Compound; Space group; System; Theory; Remark; Result
orthorhombic Mo₃Ti(010) surface; Immm; 4.4 Å thick film; PBEsol; -; mean density of states in a window of roughly ±0.2 eV centred on E_F 1.452 states/eV per atom
hexagonal Ag₂Ba; P6/mmm; -; HSE06; -; "mean density of states in a window of roughly ±0.2 eV centred on E_F 0.348 states/eV per atom; average electron speed at the Fermi level 6.705 10⁵ m/s"
hexagonal AlGaTi₄N₂(11-20) surface; P-6m2; 7.4 Å thick film; HSE06; -; mean density of states in a window of roughly ±0.2 eV centred on E_F 0.391 states/eV per atom
Pd2P; Cmc21; (110) surface, 7.9 Å film; r²SCAN; -; mean density of states in a window of roughly ±0.2 eV centred on E_F 0.487 states/eV per atom
CsCo2P2; I4/mmm; (100) surface, 5.5 Å film; PBEsol; doubtful; mean density of states in a window of roughly ±0.2 eV centred on E_F 0.909 states/eV per atom
Sn₄Cu₂Ag; -; (10-11) film, approximately 7 Å thick, indexed in the unit cell of the ordered structure; PBEsol; -; mean density of states in a window of roughly ±0.2 eV centred on E_F 0.405 states/eV per atom
La2Ni2AsP; P-6m2; -; GAM; -; mean density of states in a window of roughly ±0.2 eV centred on E_F 0.704 states/eV per atom
La2Au2Al; P4/mbm; -; HSE06; -; mean density of states in a window of roughly ±0.2 eV centred on E_F 0.581 states/eV per atom
orthorhombic GaIr₂Ca₂(100) surface; Immm; 6.0 Å thick film; TM; doubtful; mean density of states in a window of roughly ±0.2 eV centred on E_F 0.722 states/eV per atom
monoclinic V₅Se₂S₂(001) surface; C2/m; 19.3 Å thick film; r²SCAN; -; mean density of states in a window of roughly ±0.2 eV centred on E_F 0.779 states/eV per atom
PtPd3Cu3; R-3; (0001) surface, 8.7 Å film; r2SCAN+D3(BJ); -; mean density of states in a window of roughly ±0.2 eV centred on E_F 0.985 states/eV per atom
tetragonal GaNbZr(100) surface; I4/mmm; 7.6 Å thick film; HSE06; -; mean density of states in a window of roughly ±0.2 eV centred on E_F 0.748 states/eV per atom
cubic AlCu₂Pt(110) surface; F-43m; 6.3 Å thick film; WC; doubtful; mean density of states in a window of roughly ±0.2 eV centred on E_F 0.432 states/eV per atom
tetragonal Sc₄SiSe₃; I4/mmm; -; LDA; -; mean density of states in a window of roughly ±0.2 eV centred on E_F 0.420 states/eV per atom
tetragonal ordered Sr₀.₅Ca₀.₅Si₂(100) surface; I-4m2; 10.8 Å thick film; HSE03+SOC; doubtful; mean density of states in a window of roughly ±0.2 eV centred on E_F 0.332 states/eV per atom
Ba5ZnIn2; Pbam; (010) surface, 21.2 Å film; r²SCAN; -; mean density of states in a window of roughly ±0.2 eV centred on E_F 0.739 states/eV per atom
BaPd2Ga; R-3m; (11-20) surface, 4.4 Å film; r²SCAN; doubtful; mean density of states in a window of roughly ±0.2 eV centred on E_F 0.640 states/eV per atom
tetragonal Ir₂SrAs₂(100) surface; I4/mmm; 4.0 Å thick film; PBEsol; -; mean density of states in a window of roughly ±0.2 eV centred on E_F 0.916 states/eV per atom
tetragonal GaPd₂SrSi(100) surface; P4/nmm; 8.6 Å thick film; r²SCAN; doubtful; mean density of states in a window of roughly ±0.2 eV centred on E_F 0.587 states/eV per atom
Mn3P; I-4; (100) surface, 8.8 Å film; r²SCAN; -; "mean density of states in a window of roughly ±0.2 eV centred on E_F 0.533 states/eV per atom; spin polarisation near the Fermi level -16.12 %; highest spin moment of any atom 4.006 μ_B"
tetragonal In₄AgAu; P4/mmm; -; PBEsol; -; mean density of states in a window of roughly ±0.2 eV centred on E_F 0.353 states/eV per atom
WMo2Cr; P4mm; (110) surface, 8.7 Å film; HSE06; -; mean density of states in a window of roughly ±0.2 eV centred on E_F 0.529 states/eV per atom
orthorhombic CoRuTi₂Si₂(100) surface; Pmn2₁; 7.6 Å thick film; BEEF-vdW; -; mean density of states in a window of roughly ±0.2 eV centred on E_F 0.868 states/eV per atom
Pd2NiTe6; P-31m; (10-10) surface, 17.9 Å film; PBEsol; -; mean density of states in a window of roughly ±0.2 eV centred on E_F 0.487 states/eV per atom
D019 Co₃Ti; -; -; BEEF-vdW; -; "mean density of states in a window of roughly ±0.2 eV centred on E_F 1.314 states/eV per atom; spin polarisation near the Fermi level -67.03 %; highest spin moment of any atom 1.034 μ_B"
cubic RhNbSb(110) surface; F-43m; 10.9 Å thick film; r²SCAN; doubtful; "mean density of states in a window of roughly ±0.2 eV centred on E_F 0.528 states/eV per atom; highest spin moment of any atom 0.452 μ_B"
orthorhombic ordered In₀.₈Ga₀.₂Te; Immm; -; HSE12s; doubtful; mean density of states in a window of roughly ±0.2 eV centred on E_F 0.405 states/eV per atom
monoclinic Co₂Fe(110) surface; C2/m; 13.6 Å thick film; r²SCAN; -; "mean density of states in a window of roughly ±0.2 eV centred on E_F 0.652 states/eV per atom; spin polarisation near the Fermi level -59.20 %; highest spin moment of any atom 3.165 μ_B"
Ca2Cu3Ge; P63/mmc; (10-10) surface, 4.6 Å film; r²SCAN; doubtful; mean density of states in a window of roughly ±0.2 eV centred on E_F 0.423 states/eV per atom
Mg2ZrRh; I4/mmm; (100) surface, 8.6 Å film; PBEsol; -; mean density of states in a window of roughly ±0.2 eV centred on E_F 0.762 states/eV per atom
rhombohedral PtSrBaSi(11-20) surface; R3m; 10.7 Å thick film; SOGGA; -; mean density of states in a window of roughly ±0.2 eV centred on E_F 0.839 states/eV per atom
CrB-type YGe(100) surface; Cmcm; 6.4 Å thick film; r2SCAN+rVV10; -; mean density of states in a window of roughly ±0.2 eV centred on E_F 1.058 states/eV per atom